Simulation summary

According to BEEF-vdW, Lu at the Sc position (Lu<sub>Sc</sub>) in hexagonal Rh<sub>2</sub>Sc<sub>3</sub>Mg<sub>3</sub> [P-62m] (sublattice concentration 1/9) has a density of states within about 0.4 eV of the Fermi energy of 0.771 states/eV per atom.
According to HSE06, Ge3Si [R-3] has a density of states within about 0.4 eV of the Fermi energy of 0.130 states/eV per atom.
At the PBEsol level, a neutral vacant Al site (Va<sub>Al</sub>) (7-fold site) in orthorhombic Al<sub>3</sub>Fe<sub>2</sub>Ca [Cmcm] (periodic cell with 24 atoms) shows a density of states within about 0.4 eV of the Fermi energy of 0.730 states/eV per atom, a spin polarization P close to the Fermi level of -23.81 %, a total spin magnetic moment of the cell of 10.78 μ_B and a largest local magnetic moment (spin contribution) of 1.686 μ_B.
According to HSE06, orthorhombic Zn<sub>5</sub>Sc<sub>6</sub>Si [Cmmm] has a density of states within about 0.4 eV of the Fermi energy of 0.496 states/eV per atom.